Crystal & Space group & Case & measured & Functional & Remark & Result \\
\hline
CdO & Fm-3m, No. 225 & uniaxial [001] strain of -3% & - & LDA & - & D(E) averaged from about 0.2 eV below to about 0.2 eV above E$_F$ 0.144 states/eV per atom; E(ε) − E(0) 7.300 meV atom⁻¹; applied uniaxial stress (σ > 0 for tension) -6.475 GPa \\
B19 AuTi & Pmma, No. 51 & - & - & PBEsol+SOC & - & D(E) averaged from about 0.2 eV below to about 0.2 eV above E$_F$ 0.912 states/eV per atom; maximum absolute site-resolved orbital moment m$_{orb}$ 0.007 μ_B \\
Zr3AlN & Cmcm & +3% uniaxial strain along [010], other dimensions held & - & r2SCAN+rVV10 & - & D(E) averaged from about 0.2 eV below to about 0.2 eV above E$_F$ 0.535 states/eV per atom; E(ε) − E(0) 10.23 meV atom⁻¹; applied uniaxial stress (σ > 0 for tension) 6.080 GPa \\
C$_3$Sn$_7$ & Cm, No. 8 & - & - & mTASK & doubtful & D(E) averaged from about 0.2 eV below to about 0.2 eV above E$_F$ 0.162 states/eV per atom \\
Sb$_3$TeY$_4$ & Pmm2, No. 25 & - & - & r2SCAN+rVV10 & - & D(E) averaged from about 0.2 eV below to about 0.2 eV above E$_F$ 0.343 states/eV per atom \\
AuIn$_2$ & Fm-3m, No. 225 & +3.6% [001]/[110] shear strain & - & HSE06 & doubtful: the k-mesh, or the interpolation on it, may be too coarse & D(E) averaged from about 0.2 eV below to about 0.2 eV above E$_F$ 0.306 states/eV per atom; average band velocity magnitude at E$_F$ 13.41 10⁵ m/s \\
PdSn & Pnma, No. 62 & uniaxial [010] strain of -1.6% & - & WC & - & D(E) averaged from about 0.2 eV below to about 0.2 eV above E$_F$ 0.246 states/eV per atom \\
CoFe$_2$MnNi & Fmm2, No. 42 & uniaxial [010] strain of -1% & - & HSE06 & - & D(E) averaged from about 0.2 eV below to about 0.2 eV above E$_F$ 0.357 states/eV per atom; spin polarization around the Fermi energy -43.34 %; highest spin moment of any atom 3.517 μ_B \\
Nb$_3$Ru$_5$Ti$_2$ & P4/mmm, No. 123 & external pressure of 5 GPa & - & r2SCAN+SOC & - & D(E) averaged from about 0.2 eV below to about 0.2 eV above E$_F$ 0.856 states/eV per atom \\
S$_2$Se$_2$SnV & P-3m1, No. 164 & - & - & PBEsol & - & D(E) averaged from about 0.2 eV below to about 0.2 eV above E$_F$ 0.282 states/eV per atom; spin polarization around the Fermi energy 70.73 %; highest spin moment of any atom 1.119 μ_B \\
Au$_2$Pd$_2$Sn & P3m1, No. 156 & - & - & PBEsol & - & D(E) averaged from about 0.2 eV below to about 0.2 eV above E$_F$ 0.393 states/eV per atom \\
Ru2FeAl & Fm-3m & - & - & PBEsol+SOC & not the ground state & D(E) averaged from about 0.2 eV below to about 0.2 eV above E$_F$ 0.705 states/eV per atom; highest spin moment of any atom 2.603 μ_B; maximum absolute site-resolved orbital moment m$_{orb}$ 0.076 μ_B \\
CoIr$_2$Zr$_4$ & R-3m, No. 166 & -1% (0001) biaxial strain & - & PBEsol & - & D(E) averaged from about 0.2 eV below to about 0.2 eV above E$_F$ 0.718 states/eV per atom; spin polarization around the Fermi energy 20.49 %; highest spin moment of any atom 0.874 μ_B; E(ε) − E(0) 1.819 meV atom⁻¹; mean in-plane normal stress in the tension-positive convention -1.489 GPa \\
Rb & I4/mmm, No. 139 & - & Rb (bcc (A2), Im-3m): shear modulus = 0.912 GPa; Rb (bcc, Im-3m): Young's modulus = 2.35 GPa, Poisson's ratio = 0.29 & vdW-DF & - & D(E) averaged from about 0.2 eV below to about 0.2 eV above E$_F$ 0.775 states/eV per atom; average band velocity magnitude at E$_F$ 8.027 10⁵ m/s; shear modulus (VRH average) 1.89 GPa; modulus of elasticity (Hill average) 5.17 GPa; E − E$_{bcc}$ 0.00 meV atom⁻¹; Poisson's ratio (Voigt–Reuss–Hill average) 0.370 \\
Cu$_2$Ni$_5$Ti & I4/mmm, No. 139 & +0.8% (001) biaxial strain & - & r2SCAN & doubtful: the average over energy may be far from the value at the Fermi level itself, and can even change the other way & D(E) averaged from about 0.2 eV below to about 0.2 eV above E$_F$ 0.672 states/eV per atom \\
PdPt$_2$Si$_4$ & R-3m, No. 166 & -0.8% (0001) biaxial strain & - & r2SCAN & - & D(E) averaged from about 0.2 eV below to about 0.2 eV above E$_F$ 0.307 states/eV per atom; E(ε) − E(0) 2.081 meV atom⁻¹; mean in-plane normal stress in the tension-positive convention -2.615 GPa \\
SnSb3 & R-3m & -1% uniaxial strain along [11-20] & - & r2SCAN & - & D(E) averaged from about 0.2 eV below to about 0.2 eV above E$_F$ 0.287 states/eV per atom; E(ε) − E(0) 0.599 meV atom⁻¹; applied uniaxial stress (σ > 0 for tension) -0.647 GPa \\
Ir$_2$MgNiZn$_2$Zr$_3$ & Amm2, No. 38 & - & - & SOGGA & - & D(E) averaged from about 0.2 eV below to about 0.2 eV above E$_F$ 0.680 states/eV per atom \\
Sc2Pd6B & Fm-3m & - & - & PBEsol & - & D(E) averaged from about 0.2 eV below to about 0.2 eV above E$_F$ 0.707 states/eV per atom \\
Cu$_4$MnS$_5$ & I-4, No. 82 & +2% (001) biaxial strain & - & r2SCAN & - & D(E) averaged from about 0.2 eV below to about 0.2 eV above E$_F$ 0.525 states/eV per atom; spin polarization around the Fermi energy 32.40 %; highest spin moment of any atom 2.591 μ_B \\
S$_2$Se$_4$TaTi$_2$ & Cm, No. 8 & -0.5% (001) biaxial strain & - & r2SCAN+D3(BJ) & - & D(E) averaged from about 0.2 eV below to about 0.2 eV above E$_F$ 0.412 states/eV per atom; E(ε) − E(0) 0.561 meV atom⁻¹; mean in-plane normal stress in the tension-positive convention -0.848 GPa \\
AgCaPb$_2$ & P4/nmm, No. 129 & - & - & WC & doubtful & D(E) averaged from about 0.2 eV below to about 0.2 eV above E$_F$ 0.544 states/eV per atom \\
Sc4CP2 & I4/mmm & - & - & OFR2 & - & D(E) averaged from about 0.2 eV below to about 0.2 eV above E$_F$ 0.829 states/eV per atom \\
FeNiF6 & R-3 & on the lattice of FePdF6 & - & LDA & doubtful: the cells may be in different spin or electronic states, so their differences needn't come from the stated change & D(E) averaged from about 0.2 eV below to about 0.2 eV above E$_F$ 0.359 states/eV per atom; spin polarization around the Fermi energy 4.15 % \\
V3B4 & Immm & +4.5% shear strain between [001] and [010] & - & SCAN+rVV10 & - & D(E) averaged from about 0.2 eV below to about 0.2 eV above E$_F$ 0.391 states/eV per atom \\
CrPt4NiP & P4/mmm & - & - & PBEsol & - & D(E) averaged from about 0.2 eV below to about 0.2 eV above E$_F$ 0.880 states/eV per atom; spin polarization around the Fermi energy 84.95 %; highest spin moment of any atom 2.734 μ_B \\
BaCo$_2$Si & P6$_3$/mmc, No. 194 & ε$_{biax}$ = -3.6% in the (0001) plane, all other strains zero & - & HSE06 & - & D(E) averaged from about 0.2 eV below to about 0.2 eV above E$_F$ 0.294 states/eV per atom; spin polarization around the Fermi energy -7.83 %; highest spin moment of any atom 1.740 μ_B \\
GeSi$_5$V$_3$ & C2, No. 5 & - & - & r2SCAN+SOC & - & D(E) averaged from about 0.2 eV below to about 0.2 eV above E$_F$ 0.545 states/eV per atom \\
NbPt$_2$W & Cmmm, No. 65 & at the lattice parameters of WMoPt$_2$ & - & r2SCAN & - & D(E) averaged from about 0.2 eV below to about 0.2 eV above E$_F$ 0.684 states/eV per atom; average band velocity magnitude at E$_F$ 4.615 10⁵ m/s; shear modulus (VRH average) 151.7 GPa; modulus of elasticity (Hill average) 393.7 GPa; Poisson's ratio (Voigt–Reuss–Hill average) 0.298; v$_L$ (polycrystal) 5.388 km/s \\
Mo$_6$Ta$_2$W & C2/m, No. 12 & [001] axis strained by +2%, remaining dimensions unchanged & - & HSE06 & - & D(E) averaged from about 0.2 eV below to about 0.2 eV above E$_F$ 0.389 states/eV per atom; E(ε) − E(0) 8.476 meV atom⁻¹; applied uniaxial stress (σ > 0 for tension) 8.424 GPa \\
YSc2Pd3 & P4/mmm & +0.8% biaxial strain in the (001) plane & - & WC & - & D(E) averaged from about 0.2 eV below to about 0.2 eV above E$_F$ 0.683 states/eV per atom \\
GaCoF6 & R-3 & - & - & v2-sregTM & doubtful: the run may have ended in a false, metastable or unconverged electronic or spin state & D(E) averaged from about 0.2 eV below to about 0.2 eV above E$_F$ 0.638 states/eV per atom \\